BaBrI (F-43m), at 4 GPa | MACE-MPA-0+D3(BJ) (machine-learned potential) | lowest zone-center optical phonon frequency (negative if imaginary): 105.5 cm^-1